Formula & Symmetry & System & Theory & Remark & Result \\
\hline
ordered WS$_{1.5}$Se$_{0.5}$ & Pmn2$_{1}$ & - & GFN1-xTB (tight binding) & doubtful: it relaxed to a cell whose proportions differ from the given one's by over 8% & calculated smallest direct gap 1.893 eV \\
C$_{2}$Cr$_{3}$N & P$\bar{6}$2m & - & PET-MAD-S 1.6 (machine-learned potential) & - & volume 8.1 Å³ per atom \\
ordered Sn$_{0.5}$Si$_{0.5}$O$_{2}$ & F222 & under biaxial strain of -2% in the (001) plane & HSE06@PBE & - & calculated smallest direct gap 4.156 eV \\
ordered ZrNCl$_{0.75}$Br$_{0.25}$ & - & freestanding sheet & PBE & - & calculated smallest direct gap 1.844 eV \\
Mo3ReS8 & No. 187 & under 1.5 GPa & PBE+D3(BJ) & - & lattice constant a 3.131 Å; lattice constant c 23.62 Å; density 6.049 g/cm³; mean distance to the nearest neighbour 2.394 Å; shortest distance from S to its first shell of neighbours 2.393 Å; longest distance from S to its first shell of neighbours 2.395 Å \\
SnSSe & P3m1 & - & r2SCANh & - & calculated smallest direct gap 1.550 eV \\
Pt2TeSe3 & P2/m & - & LDA & doubtful & density of states within about 0.4 eV of the Fermi level 0.296 states/eV per atom \\
CuPt-ordered In$_{0.5}$Ga$_{0.5}$Sb & R3m & under uniaxial strain of +2.4% in the [0001] direction & PBE & - & mean transverse strain -0.463 % \\
Mg3Zn4S3Se4 & Imm2 & - & PBEsol & - & hole mass (harmonic mean over directions) 0.438 m_e \\
tetragonal CsO$_{2}$ & I4/mmm & pressurized to 1.5 GPa & PBE & - & density of states within about 0.2 eV of the Fermi level 2.160 states/eV per atom; mean Fermi velocity 0.919 10⁵ m/s; Drude plasma energy (mean over directions) 1.794 eV; Drude plasma energy (in the basal plane) 1.372 eV; Drude plasma energy (along c) 2.426 eV; resistivity times mean free path, ρλ (mean over directions) 14.26 10⁻¹⁶ Ω m² \\
Ge$_{8}$Ti$_{3}$W & Amm2 & - & r2SCAN & - & formation energy -0.07 eV per atom \\
Ga$_{2}$InP$_{3}$ & P3m1 & - & GFN1-xTB (tight binding) & - & elastic constant C44 31.12 GPa; Poisson's ratio (Hill average) 0.289; Vickers hardness (empirical estimate) 5.263 GPa; longitudinal speed of sound in a polycrystal 5.357 km/s; transverse speed of sound in a polycrystal 2.917 km/s; elastic Debye temperature 338.4 K \\
Ga$_{2}$InN$_{3}$ & Imm2 & - & PBE & - & transverse speed of sound in a polycrystal 3.602 km/s; elastic Debye temperature 506.7 K \\
fluorite-type NiSi$_{2}$ & - & - & PBEsol & - & bulk modulus 159 GPa \\
AsB$_{3}$NP & P3m1 & - & PET-OMAD-S (machine-learned potential) & - & lowest optical phonon at the zone centre (negative if imaginary) 154.8 cm⁻¹ \\
AgGaY$_{2}$ & P4/mmm & pressurized to 1.5 GPa & PET-OMat-S (machine-learned potential) & - & volume 23.0 Å³ per atom \\